First-principles data

| formula | space group | case | theory | remark | result |
|---|---|---|---|---|---|
| Al3Hf | I4/mmm | point defect Al_i, D0_22 structure | DFT (PBEsol) | the same calculation in r2SCAN missed its lab check on diffusion in compounds | migration barrier in the basal plane 1.12 eV; E_a for diffusion in the a–b plane, formation energy included, stoichiometric material at 300 °C 2.19 eV; E_m along c 1.40 eV; c-axis diffusion activation energy Q, E_f + E_m, stoichiometric composition at 300 °C 2.46 eV |
| an isolated pair of neutral Si and Sr atoms | - | lowest electronic state found, relative to the separate atoms | scalar-relativistic LDA | not checked against measurements | V(r = 1.1 Å) 75.19 eV; V(r = 1.2 Å) 49.85 eV; V(r = 1.3 Å) 32.89 eV; V(r = 1.4 Å) 21.68 eV; V(r = 1.5 Å) 14.28 eV; V(r = 1.6 Å) 9.384 eV |
| reaction Ru(dmbd)(CO)3* + O* → Ru(dmbd)(CO)2* + CO2* on Ru(0001) | - | dmbd: 2,3-dimethylbutadiene | rev-vdW-DF2 | this method puts whole depositions too far uphill; a ligand is bound by another atom than usual | reaction energy with each species adsorbed separately 0.96 eV |
| gas-phase dissociative ionization e⁻ + YCl2(SMe) → YCl(SMe)⁺ + Cl + 2 e⁻ | - | - | ωB97M-V//ωB97X-D3(BJ) | not checked against measurements | minimum energy thermochemically required for the reaction at 0 K 11.54 eV |
| gas-phase dissociative ionization e⁻ + RuMeCl3 → RuCl3⁺ + CH3 + 2 e⁻ | - | - | PBE0-D3(BJ)//ωB97X-D3(BJ) | not checked against measurements; a ground state's spin is unsure | minimum energy thermochemically required for the reaction at 0 K 11.47 eV |
| single aluminum atom adsorbed on the Al/Sc-terminated (100) facet of Al3Sc in the L12 phase | - | ideal surface with the energetically preferred termination | RPBE + transition-state theory with r2SCAN vibrations | the same calculation in r2SCAN missed its lab check on pure metals' adatoms | log10 D_defect (cm²/s) at 300 °C -3.4; decimal logarithm of the thickness-weighted surface mass diffusivity δD in cm³/s at 100 °C in the stoichiometric crystal -26.4; decimal logarithm of the thickness-weighted surface mass diffusivity δD in cm³/s at 300 °C in the stoichiometric crystal -20.2; decimal logarithm of the thickness-weighted surface mass diffusivity δD in cm³/s at 400 °C in the stoichiometric crystal -18.5 |
| ZrO2:(In,Nb) in the polar Pca2₁ phase, on 12.5% and 12.5% of cation sites respectively | - | zero stress, one Zr24In4Nb4O64 special quasirandom structure (SQS) | r2SCAN+rVV10 | not checked against measurements | bulk modulus K (VRH) 184 GPa; shear modulus (Voigt–Reuss–Hill average) 100 GPa |
| an O vacancy near the interface of Hf0.5Zr0.5O2/SiO2 on Si(001) | - | 0.1 Å into the amorphous SiO2 from interface 3, the second interface of SiO2 with Hf0.5Zr0.5O2, at a site bonded to 2 Hf + 1 Zr | HSE06 hybrid DFT | one site in one model | net spin magnetic moment in charge state +1 1 μ_B; shortest Hf-Zr internuclear distance across the vacancy with the defect in charge state +1 3.22 angstrom; largest atomic Hirshfeld spin population, on Hf, charge state +1 0.49 μ_B |
| NiCl2/NiSi2(111) (Si-terminated) | - | - | detailed balance with unit sticking on RPBE//rev-vdW-DF2 | the same calculation in rev-vdW-DF2 missed its lab check on binding energies | log10 of the rate constant for desorption in s⁻¹ at 200 °C -5.7; log10 of the rate constant for desorption in s⁻¹ at 300 °C -1.9; log10 of the rate constant for desorption in s⁻¹ at 400 °C 0.8 |
| vapor-phase conversion of SiHCl3 and Al(C2H5)3 into SiHCl2CH2CH3 and Al(C2H5)2Cl by exchange of ligands | - | - | ωB97M-V//ωB97X-D3(BJ) | not checked against measurements | activation enthalpy at 298 K relative to the separated reactants on the singlet surface 48.8 kJ/mol |
| gas-phase ion-pair formation e⁻ + nPrNH2 → CH3CH2CH2NH⁺ (rearranged) + H⁻ + e⁻ | - | parent molecule: propylamine | B2GP-PLYP-D3(BJ)//ωB97X-D3(BJ) | not checked against measurements | minimum energy thermochemically required for the reaction at 0 K 8.79 eV |
| MoSSe on MoSe2 (bilayer, AbA CbC, Se-Mo-S bottom to top) | - | stacking listed bottom to top, anions in uppercase, layers strained to a common in-plane lattice constant | r2SCAN+rVV10 | not checked against measurements | calculated energy gap 1.33 eV |